Calculated properties

crystal; symmetry; case; lab value; theory; remark; ΔEf [eV atom⁻¹]
InSbSTe2; -; sheet; -; PBEsol; -; -0.17
trigonal AuCdSn2; P-3m1; -; -; vdW-DF-cx; -; -0.05
monoclinic ordered NbAs0.25P0.75; C2; -; -; PBE; doubtful: it includes the strain energy of another functional's geometry; -0.90
cubic CdCl2; Fm-3m; -; CdCl2 (C19, R-3m): formation enthalpy = -391.5 kJ/mol (298.15 K); PBE+D2; doubtful: it includes the strain energy of another functional's geometry; -0.88
tetragonal InNaO; P4/mmm; -; -; PBEsol; -; -0.96
hexagonal ordered WSe0.5Te1.5; P-6m2; P3m1 ordering, 15% unlike pairs; -; r²SCAN+rVV10; -; -0.19
cubic Ba2O7Ta2; Fd-3m; -; -; revTPSS; -; -2.87
rhombohedral ordered Ge0.5Si2.5C; R3m; -; -; LAK; doubtful: it includes the strain energy of another functional's geometry; 0.44
tetragonal PbSi9; I-4m2; -; -; PBE; doubtful: it includes the strain energy of another functional's geometry; 0.14
rhombohedral Ba2LaO6Ta; R-3; -; -; MACE-MPA-0 (machine-learned potential); -; -3.25
orthorhombic Co2Fe3Pt; Cmmm; -; -; PBEsol; doubtful: it includes the strain energy of another functional's geometry; 0.01
tetragonal Li3O4Ta; I4/mmm; -; -; PBEsol; -; -2.51
rhombohedral C3Ge2; R3m; -; -; rev-vdW-DF2; -; 0.76
trigonal C2SiZr; P3m1; -; -; PBEsol; -; -0.03
MnFePt2; P4/mmm; -; -; SCAN; "not the ground state; doubtful: it includes the strain energy of another functional's geometry"; -0.56
hexagonal B2Ta; P63/mmc; -; B2Ta (hexagonal, P6/mmm): formation enthalpy = -209.2 kJ/mol (298 K); SevenNet-0 (machine-learned potential); -; -0.68
In2GaAl3N3As3; Cm; -; -; PBEsol; -; -0.28
FePtNi2; C2/m; -; -; PBE; -; -0.08
orthorhombic AlFeO5Ti; Cmc21; -; -; PBE+U; -; -2.89
CaCdO2; P4/mmm; -; -; PW91; -; -1.76
orthorhombic LaNaO6Ti2; Amm2; -; -; PBE; doubtful: the cell isn't fully relaxed; -3.02
triclinic Ga2KNaO4; P1; -; -; WC; -; -1.95
Si3C2Ge; Cm; -; -; r²SCAN+rVV10; doubtful: it includes the strain energy of another functional's geometry; 0.15
tetragonal AsMn2Na2P; P4mm; -; -; PBE; -; -0.47